Simulation summary

* the aqueous cleavage of the Si-N bond of Si(SiH3)3-NHSiH3 (a cluster model of silicon-rich nitride) by H3PO4, 3 further explicit waters, etchant at 1 mol/L, direct path with no adduct: PBE0-D3(BJ)/SMD//B3LYP-D4 (remark: this method missed its lab check; no saddle was found, so a constrained structure stands in for it) ΔG‡ relative to separated reactants (Si-O forming, Si-N breaking, 25 °C) 62.0 kJ mol⁻¹
* 4H-silicon carbide, Sc-F pair (Sc_{Si}–F_{C}), ground-state configuration in each charge state: DD-r2SCAN (remark: not checked against measurements) trap level E_t − E_v (+2/+1) 1.51 eV, d(E_T − E_V)/dp, +2/+1 level 2 meV/GPa, shift per unit pressure of the (+2/+1) trap depth measured from the conduction band edge, E_C − E_T 1 meV/GPa
* zirconium disilicide (space group Cmcm), Ga diffusing interstitially, c < a < b setting: RPBE on r2SCAN geometries (remark: not checked against measurements) migration energy along [100] 0.91 eV, migration energy in the (010) plane 0.92 eV, upper limit on the migration energy for diffusion in all three dimensions 3.42 eV, highest saddle-point energy along the Ga diffusion path relative to bulk Ga 3.76 eV
* Ir(001)/P4mm-KNbO3(001)/Ir(001) junction in short circuit, 16 cation planes from NbO2 at the bottom to KO at the top, Ir (fcc) strained to the film's in-plane cell, sharp-interface monodomain model, P directed bottom to top after flipping spontaneously: PBEsol on r2SCAN+rVV10 geometries (remark: not checked against measurements; sensitive to the k-mesh; a band edge is near the Fermi level in r2SCAN+rVV10, so carriers may spill into the film) out-of-plane electric field in the film (negative when opposite to the polarization) -0.9 MV/cm
* wurtzite zinc oxide (space group P63mc), substitutional Br impurity at the O site (Br_{O}), +1 charge state, 1 × 10²⁰ defects per cm³, excluding scattering by free carriers, isotropic average: HSE06 (partly with r2SCAN force constants) + T-matrix and Boltzmann transport (remark: the same calculation in r2SCAN missed its lab check on dopants that give free carriers; the defect's scattering is probably a little low) reduction in lattice thermal conductivity at 300 K 38 %, additional thermal resistivity at 300 K 11 m K/kW
* melt-quenched amorphous InGaZnO4 (quench rate 270 K/ps), O atom (neighbours Ga at 1.82 Å (which has 4 O), Ga at 1.94 Å (5 O), Zn at 1.99 Å (4 O)), melt-quench model no. 8, without defects, 1 eV smearing, energy calibration from the experimental ZnO peak position: LAK with a full core hole on r2SCAN geometries (remark: such values missed their lab check; a learned potential made the glass) E_onset (O K-edge, σ = 0.25 Mb) 531.83 eV, O K-edge XAS centroid (528–548 eV) 539.12 eV, O K-edge XAS peak position (1st of 4 peaks) 534.0 eV, photon energy of O K-edge absorption peak 2 of 4 536.5 eV, O K-edge absorption peak energy (3rd of 4 peaks) 539.0 eV, photon energy of the 4th of 4 absorption maxima at the oxygen K edge 542.9 eV
* carbon (space group Fd-3m), Be-vacancy complex (V_{C}–Be_{C}), spin-polarized, total moment 2 μB at charge state -2 and 1 μB at charge state -3: r²SCAN (remark: an unsure charge correction) generalised configuration coordinate offset ΔQ between the -2 and -3 charge states 0.60 amu^½ Å, largest atom displacement on changing charge state, -2/-3 0.17 Å
* amorphous In-Ga-Zn oxide (In:Ga:Zn = 2:3:1), Ga atom (bonded to 4 O; to 5 O without the defect; 3.93 Å from the defect) at interstitial H (charge -1; as H on metal; nearest metals In at 1.8 Å, Zn at 1.9 Å, Ga at 2.3 Å, In at 2.6 Å and In at 3.5 Å): HSE06 on r2SCAN geometries (remark: such values missed their lab check; a learned potential made the glass; usually not the lowest form at this charge; includes a lasting rearrangement of the glass) ⁷¹Ga C_Q 20.8 MHz
* fourth transition structure for aqueous hydrolysis of Si-O in Si(OSiH3)(OH)2-OSiH3, as a cluster model of SiO2, 4 further explicit waters, in pure water, associative path; at this point: Si-O breaks: ωB97M-V/SMD//B3LYP-D4 Wiberg index of the scissile Si–O bond to the leaving group 0.22, q_IAO(central Si) 1.90 e, IAO atomic charge on the departing O atom -0.87 e
* zinc-blende gallium arsenide, substitutional Ir impurity at the Ga site (Ir_{Ga}), charge 0, spin 1, about Cs symmetry, nucleus: Ga with 4 As at 2.45 Å, 4.05 Å from the atom with the most spin, mean of 2 alike: HSE06 (remark: the ground state is unsure) integrated spin magnetization in the atom's Voronoi volume 0.029 electrons, s-orbital spin population in the atom's PAW sphere 0.006 electrons, atomic p spin population ρ_p (PAW sphere) 0.013 electrons, d-projected spin magnetization within the atom's PAW sphere 0.006 electrons
* (101) surface of α-cristobalite SiO2 with 4.9 Q³ silanols/nm², band of the N-C stretch of CH3 bonded to N (mixed with the N-C stretch of CH2 bonded to C and N; the higher in wavenumber of 2 such; one mode per cell) at the reacting site after the step O-H* + Hf(NEtMe)4 → O-Hf(NEtMe)3* + HNEtMe, A_cell = 1.6 nm²: r2SCAN+rVV10 (remark: such values missed their lab check in r2SCAN+rVV10; the product may have lower forms) ν̃_harm 1149 cm^-1
* aqueous conversion of [Cu(C5H10NO2S)(H2O)3]⁺ (octahedral, doublet, ligand bound by 1 amine N, 1 carboxyl O and 1 thioether S) to [Cu(C5H10NO2S)(H2O)4]⁺ (octahedral, doublet, ligand bound by 1 amine N and 1 carboxyl O), balanced by liquid water; ligand, in any protonation state: L-methioninate: ωB97M-V/SMD//B3LYP-D4 with no outer waters (remark: not checked against measurements) ΔG° at 25 °C 20.0 kJ mol⁻¹
* entrance-channel complex of the gas-phase WBr5 + Al(CH3)3 → W(CH3)Br4 + Al(CH3)2Br exchange reaction, total electron spin 1/2: ωB97X-D3(BJ) entropy relative to the separated reactants at 298 K and 1 bar -164.4 J/(mol K), sum of Hirshfeld atomic charges Σq over the fragment from reactant 1 0.29 e, excess of spin-up over spin-down electrons on the first reactant's atoms 0.99
* m-zirconia, substitutional As impurity at the O site (As_{O}), O site type: 3 × Zr at mean 2.09 Å, spin polarization 0 μB at q = +3 and 1 μB at q = +2, metastable minimum used for q = +3: DD-r2SCAN (remark: it has rearranged away from the named sites; one charge is never the lowest (negative U); such values missed their lab check) PL FWHM (0 K, electron capture, initial charge +3) 0.44 eV
* amorphous oxide of Ga and Zn in the atomic ratio 1:5, H atom (neighbours Zn at 1.59 Å (which has 3 O), Zn at 1.88 Å (4 O); nearest O at 2.56 and 2.62 Å) at an O vacancy holding one H (charge 0; as H on metal; the missing O was bonded to 4 Zn; nearest metals Zn at 1.9 Å, Zn at 1.9 Å, Zn at 2.2 Å, Zn at 2.7 Å and Zn at 2.9 Å): LAK on r2SCAN geometries (remark: not checked against measurements; a learned potential made the glass; it may ionize in a larger cell; this form is never the stable one in HSE06) isotropic hyperfine coupling a_iso(¹H) 58.7 MHz, principal value of A(¹H) with the smallest magnitude 54.9 MHz, ¹H A-tensor principal value (middle by absolute value) 55.4 MHz, principal value of A(¹H) with the largest magnitude 65.6 MHz
* H3PO4 attack with Si–N bond breaking at the SiF2-NH site of a SiF2NH(SiH2NH) ring cluster representing silicon nitride in aqueous medium, 3 additional explicit water molecules, 1 M etchant, associative mechanism: LC-ωPBE-D3(BJ)/SMD//B3LYP-D4 (remark: this method missed its lab check) ΔG‡ of TS4 measured from the separated reactants (Si–O bond-forming step, 25 °C) -23.7 kJ mol⁻¹, Gibbs free energy change from the separated reactants to the fourth intermediate (an adduct) at 25 °C -102.8 kJ mol⁻¹, free energy of TS5 (Si-N bond breaking) at 25 °C with respect to the separated reactants -87.3 kJ mol⁻¹, ΔG of the product complex vs. separated reactants (25 °C) -92.9 kJ mol⁻¹